First-principles data

formula	space group	case	method	remark	result
(1 0 0)-oriented Y4Ga2O surface	I4/mmm	slab thickness = 4.5 Å	GGA-PBEsol	-	density of states within about 0.2 eV of the Fermi level 0.706 states/eV per atom
MnPdO4	P21/c	neutral palladium-site vacancy, 36-atom supercell	r²SCAN	doubtful: the moment doesn't fit the electron count, so bands are partly filled on this k-mesh	net spin moment of the cell 0.835 μB; largest spin moment on one atom 2.480 μB
Ga6P2As3Sb	Cm	-	GGA-PBEsol	-	formation energy -0.28 eV per atom
Sn2PtS5Se	Cm	nanosheet, 1 monolayer	revTPSS	doubtful	electron affinity 4.69 eV
(1 1 0)-oriented Mg2Au3Bi surface	P4/mmm	slab thickness = 9.4 Å	PET-OMat-S (machine-learned potential)	-	surface energy 0.60 J/m²
Pu3Ga	Pm-3m	(111) surface, 7.7 Å film	LDA	not the ground state	net magnetic moment 3.96 μB per atom
ordered Ge0.6Si0.4	I-4m2	neutral silicon interstitial, supercell size: 30 atoms, chemical potential limit: Si-rich	LDA	doubtful: it includes the strain energy of another functional's geometry	formation energy 3.38 eV
Rb3Mn2Br7	I4/mmm	(100) surface, 7.9 Å film	LDA	not the ground state	net magnetic moment 0.83 μB per atom
InGe3	I4/mmm	-	r²SCAN	-	formation energy 0.44 eV per atom
Mo3Ru2Ni	P-6m2	neutral Mo vacancy (next to 6 Mo, 3 Ni and 3 Ru), 54-atom cell	GGA-PBEsol	-	density of states within about 0.4 eV of the Fermi level 0.929 states/eV per atom
AsS2	C2	sheet, 1 layer	HSE06+D3	-	calculated band gap 3.23 eV
(0 1 0)-oriented NaSr3Sb2H surface	Immm	slab thickness = 12.2 Å	HISS+SOC	-	electron affinity 2.19 eV
(10-10)-oriented Fe6SiGe2 surface	P-62m	slab thickness = 11.2 Å	GGA-PBEsol	-	surface energy 2.08 J/m²
NpAl4	Imma	indium substituting for aluminum (11-fold site), 12.5% In substitution	GGA-PBEsol	not the ground state	density of states within about 0.4 eV of the Fermi level 1.469 states/eV per atom; spin polarisation near the Fermi level 68.23 %; net spin moment of the cell 8.197 μB; largest spin moment on one atom 3.482 μB
(11-20)-oriented CsLuTe2 surface	R-3m	slab thickness = 8.8 Å	HSE06	-	mean distance to the nearest neighbour 3.161 Å; distance between the film's outermost nuclei 7.628 Å; shortest distance between two atoms 2.884 Å
(11-20)-oriented Nb2CuC MAX phase surface	-	slab thickness = 7.8 Å	r²SCAN+SOC	-	density of states within about 0.2 eV of the Fermi level 0.674 states/eV per atom
HfMo2Ga2	-	(100) slab, ~10 Å thick, indexed on the ordered crystal's axes, outermost Ga replaced by In	HSE06	-	work function 4.33 eV
Sr2PdAg	P4/mmm	lanthanum substituting for strontium, 1 out of 16	GGA-PBEsol	-	substitution energy -0.30 eV
edgarite (Nb3FeS6)	P6322	chromium substituting for iron, 1 out of 4	PET-OMat-S (machine-learned potential)	-	substitution energy -0.71 eV
MgAgBi	P4/nmm	selenium substituting for bismuth, 1 out of 8	HSE06	-	density of states within about 0.4 eV of the Fermi level 0.196 states/eV per atom
VCo2Ga	Fm-3m	-	GGA-PBEsol	-	density of states within about 0.2 eV of the Fermi level 0.495 states/eV per atom; mean Fermi velocity 2.362 10⁵ m/s; spin polarisation near the Fermi level 82.06 %; largest spin moment on one atom 0.913 μB
CrPdAs	Pnma	-	r²SCAN+rVV10	-	volume 15.3 Å³ per atom
BaIrZnIn	R3m	cadmium substituting for zinc, 1 out of 8	r²SCAN	-	lattice constant a 4.491 Å; lattice constant c 18.15 Å; mean distance from the doped site to its 6 nearest neighbours 2.827 Å; change in volume per atom 0.998 %
NiCuAl	I4mm	(110) surface, 8.2 Å film	LDA	-	density of states within about 0.2 eV of the Fermi level 0.499 states/eV per atom